Simulation summary

| crystal | space group | theory | unscreened plasma energy of free electrons [eV] | least unscreened plasma energy over polarisations [eV] | lowest plasmon [eV] | sunlight absorbed by an opaque piece [%] | daylight through a 10 nm film [%] | width of hyperbolic range [eV] |
|---|---|---|---|---|---|---|---|---|
| Sc$_{4}$Ru$_{2}$CuGa | No. 166 | r2SCAN meta-GGA | 4.51 | 4.27 | 13.55 | 44 | 29 | 0.00 |